the aqueous equilibrium [Sr(H2O)9]²⁺ + C3H2O4²⁻ ⇌ [Sr(C3H2O4)(H2O)7] + 2 H2O, ligand, in any protonation state: malonate by PBE0-D3(BJ)/SMD//B3LYP-D4 with no outer waters (remark: the same calculation in ωB97M-V/SMD missed its lab check; the method's mean absolute error on like measurements is 10.0 log units) -> log10 of the stability constant at 25 °C 7.5
reaction [Hg(C2H5NO2)(OH)(H2O)]⁺ + C2H4NO2⁻ ⇌ [Hg(C2H4NO2)2] + 2 H2O in aqueous solution, ligand, in any protonation state: glycinate by PBE0-D3(BJ)/SMD//B3LYP-D4 with 12 explicit outer waters (remark: the same calculation in ωB97M-V/SMD missed its lab check; the method's mean absolute error on like measurements is 3.3 log units) -> log10 of the stability constant at 25 °C 11.2
reaction of [VO(H2O)5]²⁺ with HPO4²⁻ in water to give [VO(HPO4)(H2O)4] and H2O, ligand, in any protonation state: phosphate by r2SCAN-D4/SMD//B3LYP-D4 with no outer waters (remark: the same calculation in ωB97M-V/SMD missed its lab check; the method's mean absolute error on like measurements is 10.1 log units) -> log10 of the stability constant at 25 °C 22.2
formation of [Y(C2O4)2(H2O)4]⁻ from [Y(C2O4)(H2O)7]⁺ and C2O4²⁻ in aqueous solution with release of 3 H2O, ligand, in any protonation state: oxalate by ωB97M-V/SMD//B3LYP-D4 with 12 explicit outer waters (remark: this method missed its lab check; the method's mean absolute error on like measurements is 2.5 log units) -> log10 of the stability constant at 25 °C 5.6, standard reaction Gibbs energy at 25 °C -32.0 kJ mol⁻¹
reaction of aqueous [ZnI(H2O)5]⁺ with I⁻ yielding dissolved [ZnI2(H2O)2] plus 3 H2O by ωB97M-V/SMD//B3LYP-D4 with 12 explicit outer waters (remark: this method missed its lab check; the method's mean absolute error on like measurements is 2.5 log units) -> log10 of the stability constant at 25 °C -1.2, standard reaction Gibbs energy at 25 °C 6.8 kJ mol⁻¹
reaction of [Y(H2PO4)(H2O)7]²⁺ with H2PO4⁻ in water to give [Y(H2PO4)2(H2O)6]⁺ and H2O, ligand, in any protonation state: phosphate by r2SCAN-D4/SMD//B3LYP-D4 with no outer waters (remark: the same calculation in ωB97M-V/SMD missed its lab check; the method's mean absolute error on like measurements is 10.1 log units) -> log10 of the stability constant at 25 °C 9.3
the aqueous equilibrium [Hg(NO3)(H2O)5]⁺ + NO3⁻ ⇌ [Hg(NO3)2(H2O)4] + H2O, ligand, in any protonation state: nitrate by DLPNO-CCSD(T)/CBS//B3LYP-D4 plus ωB97M-V/SMD solvation with no outer waters (remark: the same calculation in ωB97M-V/SMD missed its lab check; the method's mean absolute error on like measurements is 9.5 log units) -> log10 of the stability constant at 25 °C 1.7
reaction [Fe(H3SiO4)(H2O)5]⁺ + H3SiO4⁻ ⇌ [Fe(H3SiO4)2(H2O)4] + H2O in water, ligand, in any protonation state: silicate by ωB97M-V/SMD//B3LYP-D4 with 12 explicit outer waters (remark: this method missed its lab check; the method's mean absolute error on like measurements is 2.5 log units) -> log10 of the stability constant at 25 °C 4.4, standard reaction Gibbs energy at 25 °C -25.3 kJ mol⁻¹
the aqueous equilibrium [Ir(H2O)6]³⁺ + SO4²⁻ ⇌ [Ir(SO4)(H2O)5]⁺ + H2O, ligand, in any protonation state: sulfate by LC-ωPBE-D3(BJ)/SMD//B3LYP-D4 with no outer waters (remark: the same calculation in ωB97M-V/SMD missed its lab check; the method's mean absolute error on like measurements is 10.4 log units) -> log10 of the stability constant at 25 °C 19.0
reaction [Hg(CH3N5)(OH)(H2O)2]⁺ + CH2N5⁻ ⇌ [Hg(CH2N5)2(H2O)2] + H2O in water, ligand, in any protonation state: 5-aminotetrazolate by LC-ωPBE-D3(BJ)/SMD//B3LYP-D4 with no outer waters (remark: the same calculation in ωB97M-V/SMD missed its lab check; the method's mean absolute error on like measurements is 10.4 log units) -> log10 of the stability constant at 25 °C 10.0
the aqueous equilibrium [Rh(H2O)6]³⁺ + C3H4N2 ⇌ [Rh(C3H4N2)(H2O)5]³⁺ + H2O, ligand, in any protonation state: pyrazole by r2SCAN-D4/SMD//B3LYP-D4 with no outer waters (remark: the same calculation in ωB97M-V/SMD missed its lab check; the method's mean absolute error on like measurements is 10.1 log units) -> log10 of the stability constant at 25 °C 9.9
aqueous equilibrium [Cu(CN)2(H2O)]⁻ + CN⁻ ⇌ [Cu(CN)3]²⁻ + H2O, ligand, in any protonation state: cyanide by DLPNO-CCSD(T)/CBS//B3LYP-D4 plus ωB97M-V/SMD solvation with no outer waters (remark: the same calculation in ωB97M-V/SMD missed its lab check; the method's mean absolute error on like measurements is 9.5 log units) -> log10 of the stability constant at 25 °C 6.6
reaction [Pb(C3H2O4)(H2O)3] + C3H2O4²⁻ ⇌ [Pb(C3H2O4)2(H2O)]²⁻ + 2 H2O in aqueous solution, ligand, in any protonation state: malonate by LC-ωPBE-D3(BJ)/SMD//B3LYP-D4 with no outer waters (remark: the same calculation in ωB97M-V/SMD missed its lab check; the method's mean absolute error on like measurements is 10.4 log units) -> log10 of the stability constant at 25 °C 8.2
substitution of C6H5N3 for H2O in aqueous [Cu(C6H5N3)(H2O)5]²⁺ to form [Cu(C6H5N3)2(H2O)4]²⁺, ligand, in any protonation state: benzotriazole by r2SCAN-D4/SMD//B3LYP-D4 with no outer waters (remark: the same calculation in ωB97M-V/SMD missed its lab check; the method's mean absolute error on like measurements is 10.1 log units; a structure keeps a stray imaginary mode) -> log10 of the stability constant at 25 °C 2.4
displacement of 2 H2O from [Hg(C3H4N2)(H2O)5]²⁺(aq) by C3H4N2(aq) to form [Hg(C3H4N2)2(H2O)3]²⁺(aq), ligand, in any protonation state: imidazole by ωB97M-V/SMD//B3LYP-D4 with 12 explicit outer waters (remark: this method missed its lab check; the method's mean absolute error on like measurements is 2.5 log units) -> log10 of the stability constant at 25 °C 9.0, standard reaction Gibbs energy at 25 °C -51.3 kJ mol⁻¹
displacement of 2 H2O from [Mn(C2H8N2)(H2O)4]²⁺(aq) by C2H8N2(aq) to form [Mn(C2H8N2)2(H2O)2]²⁺(aq), ligand, in any protonation state: ethylenediamine by r2SCAN-D4/SMD//B3LYP-D4 with no outer waters (remark: the same calculation in ωB97M-V/SMD missed its lab check; the method's mean absolute error on like measurements is 10.1 log units) -> log10 of the stability constant at 25 °C 7.1
the aqueous equilibrium [Ce(H2O)8]³⁺ + C6H15NO3 ⇌ [Ce(C6H15NO3)(H2O)5]³⁺ + 3 H2O, ligand, in any protonation state: triethanolamine by PBE0-D3(BJ)/SMD//B3LYP-D4 with no outer waters (remark: the same calculation in ωB97M-V/SMD missed its lab check; the method's mean absolute error on like measurements is 10.0 log units) -> log10 of the stability constant at 25 °C 6.6
aqueous equilibrium [Zn(C2H4NO2)2(H2O)2] + C2H4NO2⁻ ⇌ [Zn(C2H4NO2)3]⁻ + 2 H2O, ligand, in any protonation state: glycinate by PBE0-D3(BJ)/SMD//B3LYP-D4 with 12 explicit outer waters (remark: the same calculation in ωB97M-V/SMD missed its lab check; the method's mean absolute error on like measurements is 3.3 log units) -> log10 of the stability constant at 25 °C 4.8
complexation equilibrium [Ba(H2O)9]²⁺ + C6H4O2²⁻ ⇌ [Ba(C6H4O2)(H2O)6] + 3 H2O in water, ligand, in any protonation state: catecholate by ωB97M-V/C-PCM//B3LYP-D4 with no outer waters (remark: the same calculation in ωB97M-V/SMD missed its lab check) -> log10 of the stability constant at 25 °C 18.2
aqueous-phase complex formation equilibrium [Ce(H2O)8]³⁺ + C3H5O3⁻ ⇄ [Ce(C3H5O3)(H2O)7]²⁺ + H2O, ligand, in any protonation state: L-lactate by r2SCAN-D4/SMD//B3LYP-D4 with 12 explicit outer waters (remark: the same calculation in ωB97M-V/SMD missed its lab check; the method's mean absolute error on like measurements is 2.9 log units; Ce's f orbital was held fixed, which can move it by several kJ/mol) -> log10 of the stability constant at 25 °C 3.1
the aqueous equilibrium [Mn(C2H3N3)(H2O)5]²⁺ + C2H3N3 ⇌ [Mn(C2H3N3)2(H2O)4]²⁺ + H2O, ligand, in any protonation state: 1,2,4-triazole by LC-ωPBE-D3(BJ)/SMD//B3LYP-D4 with no outer waters (remark: the same calculation in ωB97M-V/SMD missed its lab check; the method's mean absolute error on like measurements is 10.4 log units) -> log10 of the stability constant at 25 °C 0.7
reaction of [Ba(H2O)9]²⁺ with H3SiO4⁻ in water to give [Ba(H3SiO4)(H2O)8]⁺ and H2O, ligand, in any protonation state: silicate by ωB97M-V/C-PCM//B3LYP-D4 with no outer waters (remark: the same calculation in ωB97M-V/SMD missed its lab check) -> log10 of the stability constant at 25 °C 7.5
the aqueous equilibrium [Hg(C2H8N2)(H2O)3]²⁺ + C2H8N2 ⇌ [Hg(C2H8N2)2]²⁺ + 3 H2O, ligand, in any protonation state: ethylenediamine by ωB97M-V/C-PCM//B3LYP-D4 with no outer waters (remark: the same calculation in ωB97M-V/SMD missed its lab check) -> log10 of the stability constant at 25 °C 19.4
the aqueous equilibrium [Ga(C2O4)2(H2O)2]⁻ + C2O4²⁻ ⇌ [Ga(C2O4)3]³⁻ + 2 H2O, ligand, in any protonation state: oxalate by PBE0-D3(BJ)/SMD//B3LYP-D4 with 12 explicit outer waters (remark: the same calculation in ωB97M-V/SMD missed its lab check; the method's mean absolute error on like measurements is 3.3 log units) -> log10 of the stability constant at 25 °C 3.7